First-principles data

reaction N2H4* → 2 NH2* on Ru(10-15) precovered with 0.6 cymene per nm², 1.69 nm² cell, cymene: p-cymene / optB88-vdW//rev-vdW-DF2 (remark: the same calculation in rev-vdW-DF2 missed its lab check on clean surfaces' barriers; the search may have missed a lower arrangement of the layer; the clean surface's cell may differ in width) / transition-state energy relative to that on the clean surface, both referenced to the gas phase: 0.27 eV
(CH3)3CNH2* → (CH3)3CNH* + H* on Mo(110) already carrying 1.7 × 10¹⁴ C6H6/cm², cell cross-section 1.75 nm^2 / RPBE//rev-vdW-DF2 (remark: the clean surface's cell may differ in width) / transition-state energy relative to that on the clean surface, both referenced to the gas phase: 0.49 eV
N2O* dissociating to N2* + O* on Rh(111) at 2.5 Me-amd/nm², 1.57 nm² cell, Me-amd: N,N'-dimethylacetamidinate / rev-vdW-DF2 (remark: this method missed its lab check on clean surfaces' barriers; the clean surface's cell may differ in width) / transition-state energy relative to that on the clean surface, both referenced to the gas phase: -0.46 eV
dissociation of adsorbed H2O2 into 2 adsorbed OH on Ir(111) at a Cl precoverage of 7.8 nm⁻², cell cross-section 1.03 nm^2 / optB88-vdW//rev-vdW-DF2 (remark: the same calculation in rev-vdW-DF2 missed its lab check on clean surfaces' barriers; the saddle has no imaginary mode on a rigid slab; the layer rearranges into a higher form than its reference, and a lower one may exist; the search may have missed a lower arrangement of the layer; the saddle is mainly another motion than the bond's breaking) / transition-state energy relative to that on the clean surface, both referenced to the gas phase: 0.09 eV